When HfMoS4 (space group C2/m, No. 12) is calculated with rev-vdW-DF2, the density of states within about 0.2 eV of the Fermi level is 0.606 states/eV per atom.

We ran PBE on HfTi3N4 (space group Cmmm, No. 65) and found that its density of states within about 0.2 eV of the Fermi level is 0.404 states/eV per atom.

When CsCl-type GdCd (space group Pm-3m) (on the lattice of GdMg) is calculated with PBEsol (remark: doubtful), the density of states within about 0.2 eV of the Fermi level is 1.245 states/eV per atom and the spin polarisation near the Fermi level is 1.09 %.

We ran PBE on Ti3NbN4 (space group I4/mmm) and found that its density of states within about 0.2 eV of the Fermi level is 0.447 states/eV per atom.

We ran PBEsol on Y2NiCoO6 (space group P-6m2, No. 187) (remark: not the ground state) and found that its density of states within about 0.2 eV of the Fermi level is 0.701 states/eV per atom, its spin polarisation near the Fermi level is -69.35 % and its largest spin moment on one atom is 1.585 μB.

We ran r2SCAN on NiAs-type PtSn (space group P63/mmc, No. 194) and found that its density of states within about 0.2 eV of the Fermi level is 0.349 states/eV per atom and its mean Fermi velocity is 10.43 10⁵ m/s.

When Sn2SeTe3 (space group P3m1, No. 156) (fixed Mo2SeTe3 cell) is calculated with PBE+D3(BJ), the density of states within about 0.2 eV of the Fermi level is 0.617 states/eV per atom.

When alpha-tin (space group Fd-3m, No. 227) (P = 1 GPa) is calculated with r²SCAN+D3(BJ), the density of states within about 0.2 eV of the Fermi level is 0.018 states/eV per atom.

When hafnium nitride (HfN) (space group P63/mmc, No. 194) is calculated with LDA, the density of states within about 0.2 eV of the Fermi level is 0.251 states/eV per atom.

We ran LDA on Li2Ga (space group Cmcm, No. 63) and found that its density of states within about 0.2 eV of the Fermi level is 0.231 states/eV per atom.

We ran PBE on MnSnSe3 (space group R3, No. 146) (-2% strain applied along the [0001] axis) and found that its density of states within about 0.2 eV of the Fermi level is 0.413 states/eV per atom, its spin polarisation near the Fermi level is 13.32 %, its largest spin moment on one atom is 3.950 μB, its energy relative to the unstrained cell is 1.351 meV/atom and its uniaxial stress, positive in tension is -0.713 GPa.

When beta-lithium aluminide (P = 12 GPa) is calculated with PBE, the density of states within about 0.2 eV of the Fermi level is 0.155 states/eV per atom and the mean Fermi velocity is 5.223 10⁵ m/s.

When L11 NiCu is calculated with PBEsol (remark: doubtful), the density of states within about 0.2 eV of the Fermi level is 0.860 states/eV per atom.

When Li2PbSi (space group P63/mmc, No. 194) (P = 2 GPa) is calculated with PBEsol (remark: doubtful), the density of states within about 0.2 eV of the Fermi level is 0.343 states/eV per atom.

When LuHf2Zr (space group Pmm2, No. 25) is calculated with r2SCAN, the density of states within about 0.2 eV of the Fermi level is 0.721 states/eV per atom, the mean Fermi velocity is 3.089 10⁵ m/s, the shear modulus (Hill average) is 56.82 GPa, the Young's modulus (Hill average) is 140.5 GPa, the Poisson's ratio (Hill average) is 0.236 and the longitudinal speed of sound in a polycrystal is 3.891 km/s.

We ran LDA on CoAgAl2 (space group P4/mmm, No. 123) (+2% strain applied along the [001] axis) and found that its density of states within about 0.2 eV of the Fermi level is 0.475 states/eV per atom, its mean Fermi velocity is 4.549 10⁵ m/s, its spin polarisation near the Fermi level is 0.91 % and its largest spin moment on one atom is 0.314 μB.

When HfVN2 (space group P-6m2, No. 187) is calculated with PBE, the density of states within about 0.2 eV of the Fermi level is 0.461 states/eV per atom and the mean Fermi velocity is 3.171 10⁵ m/s.

We ran LDA on AgCo3 (space group Pmmm) (on the lattice of FeCo3) and found that its density of states within about 0.2 eV of the Fermi level is 0.941 states/eV per atom, its mean Fermi velocity is 3.208 10⁵ m/s, its spin polarisation near the Fermi level is -71.70 % and its largest spin moment on one atom is 1.598 μB.

When Nb6PbGe (space group P-6m2, No. 187) (fixed V6PbGe cell) is calculated with optB86b-vdW, the density of states within about 0.2 eV of the Fermi level is 0.979 states/eV per atom.

When Sr2MgIrO6 (space group Fm-3m, No. 225) is calculated with LDA, the density of states within about 0.2 eV of the Fermi level is 0.618 states/eV per atom.

When YbMn2Sb2 (space group P-3m1, No. 164) is calculated with WC (remark: doubtful: the average over energy may be far from the value at the Fermi level itself, and can even change the other way), the density of states within about 0.2 eV of the Fermi level is 0.953 states/eV per atom.

When FeCoNi2 (space group R-3m, No. 166) ((0001)-plane biaxial strain: -1.5%) is calculated with AM05, the density of states within about 0.2 eV of the Fermi level is 1.053 states/eV per atom, the mean Fermi velocity is 3.090 10⁵ m/s, the spin polarisation near the Fermi level is -60.00 %, the largest spin moment on one atom is 2.269 μB, the energy relative to the unstrained cell is 7.583 meV/atom and the mean in-plane stress, positive in tension is -7.859 GPa.

When rock-salt cadmium telluride (space group Fm-3m, No. 225) is calculated with PBE, the density of states within about 0.2 eV of the Fermi level is 0.441 states/eV per atom, the mean Fermi velocity is 5.404 10⁵ m/s and the energy relative to the zinc blende structure is 179.9 meV/atom.

We ran vdW-DF-C09 on Ti4W2AlSn (space group R-3m, No. 166) and found that its density of states within about 0.2 eV of the Fermi level is 0.481 states/eV per atom.

We ran revPBE on CuZnO2 (space group P-6m2) and found that its density of states within about 0.2 eV of the Fermi level is 0.528 states/eV per atom, its mean Fermi velocity is 2.854 10⁵ m/s and its largest spin moment on one atom is 0.000 μB.

We ran PBE on ZrHfN (space group Pmn21, No. 31) and found that its density of states within about 0.2 eV of the Fermi level is 0.456 states/eV per atom.

We ran PBE on HfSiCSn (space group P3m1, No. 156) (fixed GeSiCSn cell) and found that its density of states within about 0.2 eV of the Fermi level is 0.166 states/eV per atom and its mean Fermi velocity is 5.437 10⁵ m/s.

When Ti4MoAl3 (space group Cm, No. 8) ((100)-plane biaxial strain: -3%) is calculated with PBEsol (remark: doubtful: the average over energy may be far from the value at the Fermi level itself, and can even change the other way), the density of states within about 0.2 eV of the Fermi level is 0.895 states/eV per atom.

We ran LDA (VWN) on SrGa2Al2 (space group Imm2, No. 44) and found that its density of states within about 0.2 eV of the Fermi level is 0.241 states/eV per atom.

When TaCuCoAl (space group P4mm, No. 99) is calculated with PBEsol, the density of states within about 0.2 eV of the Fermi level is 0.624 states/eV per atom, the shear modulus (Hill average) is 85.11 GPa, the Young's modulus (Hill average) is 221.8 GPa, the elastic constant C11 is 263.9 GPa, the elastic constant C12 is 153.5 GPa and the elastic constant C13 is 149.0 GPa.

When Mg3Hf3Tl2 (space group Amm2, No. 38) is calculated with PBE, the density of states within about 0.2 eV of the Fermi level is 0.605 states/eV per atom.

When nickeline (NiAs) (space group P63/mmc) (at 2.5 GPa) is calculated with PBEsol, the density of states within about 0.2 eV of the Fermi level is 0.533 states/eV per atom, the mean Fermi velocity is 5.903 10⁵ m/s and the melting point is 1199 K. Experimentally, NiAs (P63/mmc) at ambient pressure has a melting point of 1237 K.